When Au8Ag7SrF32 [I422, tetragonal] is calculated with PBE0, the net moment is 0.02 μB/atom.
We ran r²SCAN on Pt2RbS3 [R-3m, rhombohedral] and found that its net moment is 0.00 μB/atom.
When Bi31LuCa16O64 [Cm, monoclinic] is calculated with r²SCAN+rVV10, the net moment is 0.00 μB/atom.
We ran r²SCAN+rVV10 on Ga4SnSb2Se [I-4] and found that its net moment is 0.00 μB/atom.
We ran r²SCAN on Zr8Cr8Ag7LiS32 [Fmm2, orthorhombic] and found that its net moment is 0.00 μB/atom.
We ran r²SCAN on Ga3Co6Fe [R3m, rhombohedral] and found that its net moment is 1.11 μB/atom.
We ran r²SCANh on Bi11Sr8PO38 [P2, monoclinic] and found that its net moment is 0.00 μB/atom.
When Sn2MnO6 [P42/mnm, tetragonal] is calculated with r²SCAN, the net moment is 0.33 μB/atom.
When Ba23Sr8ScO32 [P4/mmm] is calculated with r²SCAN0, the net moment is 0.00 μB/atom.
When SnCa3Te4 [P4/mmm, tetragonal] is calculated with r²SCANh, the net moment is 0.00 μB/atom.
When SrAg2Ga [Pnma] is calculated with r²SCAN, the net moment is 0.00 μB/atom.
When Ga2Ag13 [P-1, triclinic] is calculated with r²SCAN, the net moment is 0.00 μB/atom.
When TaMn [Pm-3m] is calculated with r²SCAN, the net moment is 0.00 μB/atom.
When Dy5Se7 [C2/m, monoclinic] is calculated with r²SCAN+rVV10 (remark: 4f moments left out), the net moment is 0.00 μB/atom.
We ran r²SCAN on MoCr7Ho8O32 [I222, orthorhombic] (remark: 4f moments left out) and found that its net moment is 0.17 μB/atom.
When AgFeV2O7 [P-1] is calculated with r²SCAN+U, the net moment is 0.00 μB/atom.